Task: estimate the LDA result for ordered Sn₀.₅Si₁.₅GeC in Pmm2 (ε_[010] = -0.75%, uniaxial).
Answer: density of states within about 0.2 eV of the Fermi level 0.240 states/eV per atom

Q: What does GLLB-SC give for InGa₅N₆ in Cm (ε_[001] = +1%, uniaxial)?
A: The calculated smallest direct gap is 2.163 eV.

Q: What does MACE-MPA-0 (machine-learned potential) give for TaIrO₄ in P2₁/c?
A: The lowest optical phonon at the zone centre (negative if imaginary) is -77.21 cm⁻¹.

Task: estimate the PBE0@PBE result for wurtzite gallium nitride in P6₃mc (+2% biaxial strain in (0001), no Poisson relaxation).
Answer: calculated band gap 3.5 eV
In experiments on unstrained GaN (P63mc), the band gap is 3.42 eV (direct).